Calculated properties

[HSE06] GeSi3 [P-6m2]: computed band gap = 0.88 eV
[HISS+SOC] AlInGa2As3Sb [Amm2], +3% biaxial strain in the (001) plane: volume = 26.1 Å³ per atom